Simulation summary

formula	system	method	remark	O 1s binding energy shift without final-state effects, relative to the O average in the defect-free film [eV]	initial-state O 1s core-level binding energy shift relative to the same atom in the defect-free structure [eV]
amorphous InGaZnO4 quenched at 270 K/ps	O atom (bonded to 2 Ga and 1 Zn; 3.44 Å from the defect) at an O vacancy (charge +2; the missing O was bonded to 2 In, 1 Ga and 1 Zn; nearest metals In at 2.3 Å, Zn at 2.5 Å, In at 3.0 Å, Ga at 3.3 Å and Ga at 3.4 Å)	r²SCAN	not checked against measurements; a learned potential made the glass; includes a lasting rearrangement of the glass; without the cell's charged background, about 0.2 eV higher per unit of positive charge; with the core hole its sign may differ	0.41	0.16
amorphous In-Ga-Zn oxide (In:Ga:Zn = 2:1:1)	O atom (bonded to 1 Ga and 2 Zn; 3.19 Å from the defect) at interstitial H (charge +1; as a hydroxyl; nearest metals Zn at 2.2 Å, Ga at 2.4 Å, Zn at 2.4 Å, In at 2.6 Å and In at 2.8 Å)	r²SCAN	not checked against measurements; a learned potential made the glass; without the cell's charged background, about 0.2 eV higher per unit of positive charge; with the core hole its sign may differ	0.07	0.02
amorphous Ga2O3	O atom (bonded to 3 Ga; 3.52 Å from the defect) at an O vacancy (charge +2; the missing O was bonded to 3 Ga; nearest metals Ga at 2.3 Å, Ga at 2.4 Å, Ga at 2.7 Å, Ga at 3.0 Å and Ga at 3.3 Å)	r²SCAN	not checked against measurements; a learned potential made the glass; without the cell's charged background, about 0.2 eV higher per unit of positive charge; with the core hole its sign may differ	-0.45	-0.58
amorphous In-Ga-Zn oxide (In:Ga:Zn = 1:1:2)	O atom (bonded to 2 Ga and 1 Zn; 3.74 Å from the defect) at interstitial H (charge -1; as H on metal; nearest metals Ga at 1.7 Å, In at 1.9 Å, Zn at 2.7 Å, In at 3.1 Å and Zn at 3.2 Å)	r²SCAN	not checked against measurements; a learned potential made the glass; usually not the lowest form at this charge; without the cell's charged background, about 0.2 eV higher per unit of positive charge; with the core hole its sign may differ	-0.07	0.08